DFT results

Compound & Space group & Case & Theory & Remark & Result \\
\hline
CsSnI2Br & No. 123 & +1.6% (001) biaxial strain & LDA & - & out-of-plane strain normal to (001) -0.393 % \\
AgCuO4 & No. 74 & -2% axial strain in the [010] direction & PBE & - & longest O bond length in the first coordination shell 2.075 Å; mean strain normal to the load axis 0.398 % \\
ZrPtSi & F-43m & - & LDA (VWN) & - & computed lowest direct bandgap 1.821 eV \\
ordered AlP0.8As0.2 & No. 82 & -2.4% axial strain in the [001] direction & GFN1-xTB (tight binding) & - & E(ε) − E(0) 2.426 meV per atom; uniaxial stress σ (positive in tension) -1.457 GPa \\
ScAlIn2N4 & No. 10 & -1% (001) biaxial strain & PBEsol & - & mean atomic volume 11.0 A^3/atom \\
Cs3Mn2O4 & No. 70 & - & PBE+U & - & net magnetic moment μ 1.00 μ_B/atom \\
AuPd2Ge & No. 225 & - & PBE & - & mean atomic volume 16.2 A^3/atom \\
AuGaC2O6 & No. 148 & - & PET-OMat-S (machine-learned potential) & without LO-TO splitting & top zone-centre optical mode 1357 1/cm \\
WSiC2 & No. 156 & +2.25% (0001) biaxial strain & PBE & - & mean atomic volume 12.1 A^3/atom \\
W2Ru3 & No. 166 & - & PET-OMat-S (machine-learned potential) & - & C44 98.55 GPa \\
CdGeBi4P2 & P-6m2 & at 3 GPa & r²SCAN & doubtful & DOS within ~0.2 eV of EF 0.379 states/eV per atom \\
ordered Hf0.5Zr0.5O2 & No. 115 & -1.6% (001) biaxial strain & LDA & - & computed band gap 4.27 eV \\